Calculated properties

- anti-Ruddlesden–Popper Bi2Ca4O, +3% shear strain between [100] and [001]: GGA-PBEsol lowest optical phonon at the zone centre (negative if imaginary) 59.65 cm⁻¹
- YNiAl2 in Cmcm: HISS volume 17.6 Å³ per atom
- CdMg2Se4Zn in R3m: r²SCAN (remark: doubtful) mean electronic relative permittivity 7.755, long-wavelength refractive index (mean over directions) 2.785
- Zn2SnO4 in Imma: N12 formation energy -1.43 eV per atom